r2SCAN meta-GGA run on SiC (P63mc), interstitial Li at the C core of the Frank partial of vacancy type, 4H polytype, Burgers vector 1/4[0001], line along ⟨11-20⟩, fault plane (0001), lowest core structure found, one defect per 12.3 Å of line (remark: not checked against measurements) finished: charge transition level ε(+1/0) at the dislocation core, relative to the bulk VBM = 0.85 eV
r2SCAN meta-GGA run on GaP (F-43m), As on Ga's site at the Ga core of the 30° Shockley partial, Burgers vector 1/6⟨112⟩, line along ⟨110⟩, glide plane (111), core structure: glide set, with its core atoms paired along the line, one defect per 15.4 Å of line (remark: not checked against measurements) finished: ε(+2/+1) − E_VBM in the bulk = 0.43 eV, ε(+1/0) − E_VBM in the bulk = 0.87 eV
HSE06 on r2SCAN geometries run on gallium monoarsenide (GaAs) (F-43m, cubic), Ge substituting for Ga at the As core of a 90° Shockley partial, Burgers vector 1/6⟨112⟩, line along ⟨110⟩, glide plane (111), core structure: glide set, with the double-period reconstruction, one defect per 16.0 Å of line (remark: not checked against measurements; includes the potential of a charged line, which depends on the cell) finished: charge transition level ε(+1/-1) at the dislocation core, relative to the bulk VBM = 0.65 eV, charge transition level ε(-1/-2) at the dislocation core, relative to the bulk VBM = 0.69 eV, charge transition level ε(-2/-3) at the dislocation core, relative to the bulk VBM = 0.98 eV
r2SCAN meta-GGA run on elemental silicon (Si) (Fd-3m, cubic), Mo interstitial at the perfect screw (0°) dislocation, Burgers vector 1/2⟨110⟩, line along ⟨110⟩, core structure: glide set, reconstructed with a double period, one defect per 15.4 Å of line (remark: not checked against measurements) finished: ε(+1/0) − E_VBM in the bulk = 0.08 eV